r2SCAN on r2SCAN+rVV10 geometries predicts that an O atom (in C2HF3O2; bonded to C, and to Si of the surface) of reacted CF3COOH (turned into C3H4F3O2 (with CH3 from the slab, on Si)) on amorphous SiO2 terminated with 2.1 OSiMe3 and 2.1 OH per nm² (coverage 0.69 per nm²) (remark: one small patch, and a learned potential made the glass; the surface is metastable, as it has a lower form; other products may be lower) has a Bader charge of O (ground state) of -1.39 e, a Bader charge of O (with the core hole, counting its charge) of -0.79 e and an adsorbate's gain of Bader electrons with the core hole (which overstates the charge transfer) of 0.32.
r2SCAN predicts that a Ba–Zr defect pair (BaHf–ZrHf) in monoclinic HfO2 (space group P21/c) (charge -2, atom: O with 1 Zr at 1.93 Å, 1 Hf at 2.05 Å and 1 Ba at 2.40 Å, 1.9 Å from the defect) has a Bader charge of O (ground state) of -1.27 e and a change in the Bader charge of O (from the perfect crystal) of 0.02 e.
r2SCAN on r2SCAN+rVV10 geometries gives a surface O atom (bonded to 4 La; 0.9 Å below the adsorbate-free surface's top heavy atom) beside reacted HCl (split into Cl (on La) and H (on O)) on unfunctionalized (0001) face of hexagonal La2O3 (coverage 0.83 per nm²) (remark: other products may be lower; a little less sure, as it converged slowly) a Bader charge of O (with the core hole, counting its charge) of -0.85 e.
r2SCAN predicts that an O–Zr defect pair (ON–ZrAl) in AlN (charge -2, atom: O with 3 Al at 1.79 to 1.98 Å, 1 Zr at 2.10 Å and 1 N at 2.30 Å, part of the defect) has a Bader charge of O (ground state) of -1.69 e.
r2SCAN on r2SCAN+rVV10 geometries gives a surface O atom (bonded to H and Zn, and to Ga of the adsorbate; donating an H bond to O; level with the adsorbate-free surface's top heavy atom) beside the adsorbed product of the step O-H* + GaMe3 → O-GaMe2* + CH4 on hydroxylated wurtzite ZnO(10-10) with 3.0 terminal OH, 3.0 bridging OH and 3.0 H2O per nm² (coverage 0.75 per nm²) (remark: the product may have lower forms) a Bader charge of O (ground state) of -1.32 e and a Bader charge of O (with the core hole, counting its charge) of -1.04 e.
r2SCAN predicts that Ag on Hf's site in HfZrO4 (space group Pc) (polar orthorhombic phase, Hf and Zr in alternate (001) planes, charge -1) has a Bader charge of O (mean over 2 atoms 2.0 Å from the defect's centre) of -1.13 e, a Bader charge of O (mean over 2 atoms 2.1 Å from the defect's centre) of -1.19 e, a Bader charge of O (one atom 2.4 Å from the defect's centre) of -1.28 e, a Bader charge of O (one atom 2.6 Å from the defect's centre) of -1.31 e, a Bader charge of O (one atom 2.7 Å from the defect's centre) of -1.28 e and a Bader charge of O (one atom 3.2 Å from the defect's centre) of -1.32 e.
r2SCAN gives Ga on Mg's site next to Sc on Mg's site in MgO (space group Fm-3m) (charge 0, atom: O with 4 Mg at 1.90 to 2.15 Å, 1 Sc at 2.11 Å and 1 Ga at 2.47 Å, 2.1 Å from the defect) a Bader charge of O (ground state) of -1.58 e and a change in the Bader charge of O (from the perfect crystal) of 0.09 e.
r2SCAN predicts that Cr replacing Ga (CrGa) in monoclinic Ga2O3 (charge +3, on the Ga site with 4 O at 1.84 to 1.87 Å, atom: O with 1 Cr at 1.64 Å and 1 Ga at 2.25 Å, 1.6 Å from the defect) has a Bader charge of O (ground state) of -0.89 e.
r2SCAN on r2SCAN+rVV10 geometries predicts that an O atom (bonded to O, and to Ge of the surface; one of 2 alike) of intact adsorbed O3 on clean Ge(100)-p(2×2) with buckled dimers (coverage 0.78 per nm²) (remark: at best metastable, as a reacted form is lower) has a Bader charge of O (ground state) of -0.57 e and a range of the initial-state O 1s shifts over the like atoms (highest less lowest) of 0.07 eV.
r2SCAN on r2SCAN+rVV10 geometries gives an O atom (bonded to C) of intact adsorbed CO on clean GaN(10-10) (coverage 1.01 per nm²) a Bader charge of O (ground state) of -1.14 e, a Bader charge of O (with the core hole, counting its charge) of -0.68 e and an adsorbate's gain of Bader electrons with the core hole (which overstates the charge transfer) of 0.68.
r2SCAN predicts that Na on Sr's site in tetragonal SrTiO3 (space group I4/mcm) (charge -1, atom: O with 2 Ti at 1.92 to 1.95 Å, 1 Na at 2.71 Å and 3 Sr at 2.73 to 2.84 Å, 2.7 Å from the defect) has a Bader charge of O (ground state) of -1.29 e and a change in the Bader charge of O (from the perfect crystal) of 0.02 e.
r2SCAN predicts that an O atom (bonded to 2 Si at 1.62 to 1.65 Å with an angle of 141°; 1.9 Å from the defect's centre; 3.3 Å into the amorphous SiO2 from the electrode's outer plane) at an O vacancy (1.7 Å into the amorphous SiO2 from the electrode's outer plane) in a stack of W(110)–amorphous SiO2–W(110) junction with O added at an areal density of 1.8 nm⁻² (remark: one small model of the interface; the stack has a lower, rebuilt form) has a Bader charge of O (ground state) of -1.69 e and a gain of electrons on the atom with a core hole (in the bands within about 1 eV of the Fermi level) of -0.01.
r2SCAN on r2SCAN+rVV10 geometries gives a surface O atom (bonded to Si, and to Ta of the adsorbate; accepting an H bond from N; level with the adsorbate-free surface's top heavy atom) beside intact adsorbed TaCl5 on β-Si3N4(0001) with 6.0 OH and 6.0 NH per nm² (coverage 0.67 per nm²) (remark: the surface is metastable, as it has a lower form; a bond of the surface opens) a Bader charge of O (ground state) of -1.45 e and a Bader charge of O (with the core hole, counting its charge) of -0.87 e.
r2SCAN gives Ge on Y's site next to Hf on Y's site in cubic Y2O3 (space group Ia-3) (charge -2, on the Y site with 6 O at 2.28 Å and the Y site with 6 O at 2.25 to 2.33 Å, atom: O with 1 Hf at 1.97 Å and 2 Y at 2.20 to 2.31 Å, 2.0 Å from the defect) a Bader charge of O (ground state) of -1.37 e and a change in the Bader charge of O (from the perfect crystal) of 0.10 e.
r2SCAN on r2SCAN+rVV10 geometries predicts that an O atom (in C11H10Co2O5; bonded to C; O-C 1.14 Å) of the adsorbed product of the step CCTBA → CO* + C11H10Co2O5* (CCTBA dissociates at its Co-C bond) on adsorbate-free Cu (111) facet (coverage 1.14 per nm²) (remark: the product may have lower forms; a charge-transfer final state, so the main line may lie higher) has a Bader charge of O (with the core hole, counting its charge) of -0.71 e and an adsorbate's gain of Bader electrons with the core hole (which overstates the charge transfer) of 0.91.
r2SCAN gives an O atom (bonded to 3 Zr at 2.15 to 2.46 Å and 1 Pt at 2.16 Å; 2.2 Å into the amorphous ZrO2 from the electrode's outer plane) in a stack of Pt(111)/a-ZrO2/Pt(111) (remark: one small model of the interface) a Bader charge of O (ground state) of -1.23 e and a gain of electrons on the atom with a core hole (in the bands within about 1 eV of the Fermi level) of -0.01.
r2SCAN on r2SCAN+rVV10 geometries predicts that an O atom (in C9H21O3Ti; bonded to C and Ti, and to Mo of the surface) of reacted Ti(OiPr)4 (split into C9H21O3Ti (on Mo and O) and C3H7O (on Mo)) on Mo(110)-(2×1) with 0.5 ML of O in threefold hollow sites (coverage 0.55 per nm²) (remark: other products may be lower) has a Bader charge of O (ground state) of -1.18 e, a Bader charge of O (with the core hole, counting its charge) of -0.75 e and an adsorbate's gain of Bader electrons with the core hole (which overstates the charge transfer) of 0.51.
r2SCAN predicts that N on O's site next to a vacancy of La in rhombohedral LaAlO3 (space group R-3c) (charge +2) has a Bader charge of O (one atom 4.1 Å from the defect's centre) of -1.56 e, a Bader charge of O (one atom 4.2 Å from the defect's centre) of -1.58 e, a Bader charge of O (one atom 4.3 Å from the defect's centre) of -1.55 e and a Bader charge of O (one atom 4.5 Å from the defect's centre) of -1.57 e.
r2SCAN predicts that an O atom (bonded to 3 Ti at 2.18 to 2.19 Å and 2 Zr at 2.27 to 2.36 Å; 2.9 Å from the defect's centre; 1.3 Å outside the electrode's outer plane that the polarization points away from) at H on O's site (1.2 Å outside the electrode's outer plane that the polarization points away from) in a stack of TiN(111)/orthorhombic Hf0.5Zr0.5O2/TiN(111) stack with 5.6 additional O atoms per nm² (remark: one small model of the interface; the oxide has a head-to-head domain wall) has a Bader charge of O (ground state) of -1.42 e.
r2SCAN predicts that a Zr–Zr defect pair (ZrSc–ZrSc) in cubic Sc2O3 (charge -2, on the Sc site with 6 O at 2.08 to 2.16 Å, atom: O with 2 Sc at 2.01 to 2.15 Å and 2 Zr at 2.04 to 2.14 Å, 2.0 Å from the defect) has a Bader charge of O (ground state) of -1.39 e and a change in the Bader charge of O (from the perfect crystal) of -0.01 e.
r2SCAN on r2SCAN+rVV10 geometries gives a surface O atom (bonded to 2 Al, and to In of the adsorbate; 0.2 Å below the adsorbate-free surface's top heavy atom) beside reacted InMe3 (split into C2H6In (on O) and CH3 (on Al)) on clean a-Al2O3 slab (coverage 0.90 per nm²) (remark: one small patch, and a learned potential made the glass; other products may be lower) a Bader charge of O (ground state) of -1.58 e and a Bader charge of O (with the core hole, counting its charge) of -0.91 e.
r2SCAN gives Zr on In's site next to interstitial F in bixbyite In2O3 (space group Ia-3) (charge 0, on the In site with 6 O at 2.13 to 2.23 Å, atom: O with 1 Zr at 2.07 Å, 3 In at 2.08 to 2.61 Å and 1 F at 2.39 Å, 2.1 Å from the defect) a Bader charge of O (ground state) of -1.29 e and a change in the Bader charge of O (from the perfect crystal) of 0.00 e.
r2SCAN on r2SCAN+rVV10 geometries predicts that a surface O atom (bonded to Si, and to Si of the adsorbate; level with the adsorbate-free surface's top heavy atom) beside the adsorbed product of the step O-H* + SiH3(NiPr2) → O-SiH3* + HNiPr2 on OH/H-terminated Si0.5Ge0.5(100) (OH on Si and H on Ge of each dimer, alternating sides along the row) (coverage 0.82 per nm²) (remark: one random arrangement of the alloy; the product may have lower forms) has a Bader charge of O (ground state) of -1.65 e and a Bader charge of O (with the core hole, counting its charge) of -0.95 e.
r2SCAN on r2SCAN+rVV10 geometries gives an O atom (in O3Ru; bonded to Ru, and to P and In of the surface) of reacted RuO4 (split into O3Ru (on In and P) and O (on In and P)) on clean InP(110) (coverage 0.68 per nm²) (remark: other products may be lower) a Bader charge of O (ground state) of -1.38 e, a Bader charge of O (with the core hole, counting its charge) of -0.87 e and an adsorbate's gain of Bader electrons with the core hole (which overstates the charge transfer) of 0.42.
r2SCAN predicts that O dopant at an N lattice site, cation-plane coherent TB on (111), in HfN (space group Fm-3m) has a Bader charge of O (on the site nearest the fault plane) of -1.51 e, a distance from O to its nearest atom (on the site nearest the fault plane) of 2.303 Å, a Bader charge of O (far from the fault) of -1.53 e, a distance from O to its nearest atom (far from the fault) of 2.358 Å and a relaxation volume (far from the fault) of 0.7 Å³.
r2SCAN on r2SCAN+rVV10 geometries gives an O atom (bonded to O and 3 Zr of the surface) of adsorbed atomic O on (-111)-oriented monoclinic ZrO2 after surface hydroxylation (4.5 × 10¹⁴ OH/cm² in bridging sites) (coverage 0.75 per nm²) (remark: a bond of the surface opens) a Bader charge of O (ground state) of -0.74 e.
r2SCAN gives a P–vacancy defect pair (PSi–VO) in zircon-type ZrSiO4 (charge +1) a Bader charge of O (one atom 3.1 Å from the defect's centre) of -1.49 e, a Bader charge of Si (one atom 3.3 Å from the defect's centre) of 3.19 e, a Bader charge of O (one atom 3.4 Å from the defect's centre) of -1.49 e, a Bader charge of O (mean over 2 atoms 3.6 Å from the defect's centre) of -1.48 e, a Bader charge of Zr (one atom 3.6 Å from the defect's centre) of 2.76 e and a Bader charge of O (one atom 4.0 Å from the defect's centre) of -1.47 e.
r2SCAN predicts that an O interstitial defect (O_{i}) in Mo2C (space group Pbcn) (most stable site, O next to 4 Mo, host C displaced off the lattice sites) has a Bader charge of O of -1.20 e and a Bader volume of O of 8.3 Å³.
r2SCAN on r2SCAN+rVV10 geometries gives an O atom (in CH4GaO; bonded to H and Ga; accepting an H bond from O, donating an H bond to O) of the adsorbed product of the step O-GaMe2* + H2O → O-GaMe(OH)* + CH4 (earlier: GaMe3 binds at O-H and loses Me as CH4) on hydroxylated rutile SnO2(110) with terminal OH groups at 4.7 per nm² and bridging OH groups at 4.7 per nm² (coverage 0.78 per nm²) (remark: the product may have lower forms) a Bader charge of O (ground state) of -1.32 e, a Bader charge of O (with the core hole, counting its charge) of -0.80 e and an adsorbate's gain of Bader electrons with the core hole (which overstates the charge transfer) of 0.26.
r2SCAN on r2SCAN+rVV10 geometries predicts that an O atom (bonded to C and Si) of intact adsorbed Si(nPr)(OMe)3 on adsorbate-free Ru (0001) facet (coverage 0.63 per nm²) has a Bader charge of O (ground state) of -1.38 e, a Bader charge of O (with the core hole, counting its charge) of -0.79 e and an adsorbate's gain of Bader electrons with the core hole (which overstates the charge transfer) of 0.38.
r2SCAN gives Si on Hf's site next to Ti on Hf's site in HfSiO4 (space group I41/amd) (charge 0, atom: O with 2 Si at 1.65 to 1.72 Å and 1 Ti at 2.69 Å, 1.7 Å from the defect) a Bader charge of O (ground state) of -1.59 e and a change in the Bader charge of O (from the perfect crystal) of -0.11 e.